Calculated properties

the aqueous cleavage of the Sc-O bond of Sc(OH)2(H2O)-OSi(OH)3 (a cluster model of a silicate of Sc) by HCl, 3 further explicit waters, etchant at 1 mol/L, its parts already together, a path on which the metal first binds the new group by LC-ωPBE-D3(BJ)/SMD//B3LYP-D4 (remark: this method missed its lab check; the change with temperature is unreliable; the metal has fewer neighbors than in many solids, so may react far more easily than its film; the metal may hold too few waters; ωB97M-V's barriers on metals are below measured ones; forms with a further bridge, which can be much lower, were left out) → log10 of the Eyring rate per bond in s⁻¹ (80 °C, 1 mol/L of preassociated etchant) 4.7
aqueous SiF₃-OSiF₃ + OH⁻ reaction (Si–O cleavage, SiO₂ cluster model), 3 further explicit waters, etchant at 1 mol/L, associative path by ωB97M-V/C-PCM//B3LYP-D4 (remark: this method missed its lab check) → log10 of the Eyring rate per bond in s⁻¹ (25 °C, 1 mol/L of etchant) 4.8
aqueous oxidation of the Si-Si bond of SiF3-SiH2CH3 (a cluster model of carbon-doped silicon) by HO2⁻, 3 further explicit waters, etchant at 1 mol/L, multistep oxidation by r2SCAN-D4/SMD//B3LYP-D4 (remark: this method missed its lab check; the change with temperature is unreliable; another path, with a much lower barrier, may be taken instead) → log10 of the Eyring rate per bond in s⁻¹ (80 °C, 1 mol/L of etchant) 8.8
Ti-O bond breaking by aqueous H₂O₂ in the Ti(OH)₃-OSi(OH)₃ cluster model of Ti silicate without splitting the etchant's O-O bond, 3 further explicit waters, etchant at 1 mol/L, a path on which the metal first binds the new group by r2SCAN-D4/SMD//B3LYP-D4 (remark: this method missed its lab check; the change with temperature is unreliable; the metal has fewer neighbors than in many solids, so may react far more easily than its film; the metal may hold too few waters; ωB97M-V's barriers on metals are below measured ones; forms with a further bridge, which can be much lower, were left out) → log10 of the Eyring rate per bond in s⁻¹ (80 °C, 1 mol/L of etchant) 7.2